Simulation summary

| crystal | system | method | remark | result |
|---|---|---|---|---|
| clean Cu₂O(111) surface | ordered monolayer of the phosphonic acid C12H24F3O3P (R-PO(OH)2 → RPO3H* + H*, R = 12,12,12-trifluorododecyl, H* on a surface anion), areal density 2.15 nm⁻², 2-molecule supercell | rev-vdW-DF2 | this kind of calculation missed its lab check; such changes were mostly too negative; a non-stoichiometric surface may be more stable; a proton has passed between the heads, so the equation gives their average form; includes a rearrangement of the surface | surface-dipole contribution to the work function change on coating (vacuum-level step, no band bending) -0.21 eV |
| (100)-oriented silicon (2x1 reconstruction, each dimer atom passivated by one hydrogen atom) | ordered monolayer of the alkyne C20H38 (Si-H* + R-C≡CH → Si-CH=CHR*, R = octadecyl), areal density 3.38 nm⁻², 2-molecule supercell | rev-vdW-DF2 | this kind of calculation missed its lab check; such changes were mostly too negative | surface-dipole contribution to the work function change on coating (vacuum-level step, no band bending) -0.86 eV |
| clean Cu(100) single-crystal surface | ordered monolayer of the phosphonic acid C18H39O3P (R-PO(OH)2 → RPO3* + H2, R = octadecyl), areal density 3.94 nm⁻², 1-molecule supercell | BEEF-vdW on rev-vdW-DF2 geometries | this kind of calculation missed its lab check; such changes were mostly too negative | work function difference (coated minus uncoated) 0.17 eV |
| clean Mo(110) single-crystal surface | ordered monolayer of the alkyne C14H26 (R-C≡CH → RCC* + ½ H2, R = dodecyl), areal density 4.09 nm⁻², 2-molecule supercell | optB88-vdW on rev-vdW-DF2 geometries | this kind of calculation missed its lab check; such changes were mostly too negative; noisy by about 0.05 eV | work function difference (coated minus uncoated) -0.81 eV |
| bare (0001)-oriented α-Al₂O₃ substrate | ordered monolayer of the thiol C6H5F9S (R-SH → RS* + H*, R = 1H,1H,2H,2H-perfluorohexyl, H* on a surface anion), areal density 2.04 nm⁻², 2-molecule supercell | BEEF-vdW on rev-vdW-DF2 geometries | this kind of calculation missed its lab check; such changes were mostly too negative | surface-dipole contribution to the work function change on coating (vacuum-level step, no band bending) 0.23 eV |
| bare wurtzite ZnO(10-10) | ordered monolayer of the phosphonic acid C12H27O3P (R-PO(OH)2 → RPO3H* + H*, R = dodecyl, H* on a surface anion), areal density 2.39 nm⁻², 2-molecule supercell | BEEF-vdW on rev-vdW-DF2 geometries | this kind of calculation missed its lab check; such changes were mostly too negative | surface-dipole contribution to the work function change on coating (vacuum-level step, no band bending) -0.37 eV |
| bare W(110) | ordered monolayer of the phosphonic acid C8H19O3P (R-PO(OH)2 → RPO3H* + ½ H2, R = octyl), 4.72 molecules per nm², 1 per cell | r²SCAN+rVV10 on rev-vdW-DF2 geometries | this kind of calculation missed its lab check; such changes were mostly too negative | work function difference (coated minus uncoated) -3.25 eV |
| clean Pt(111) single-crystal surface | ordered monolayer of the thiol C12H26S (R-SH → RS* + ½ H2, R = dodecyl), areal density 4.28 nm⁻², 2-molecule supercell | rev-vdW-DF2 | this kind of calculation missed its lab check; such changes were mostly too negative | work function difference (coated minus uncoated) -2.20 eV |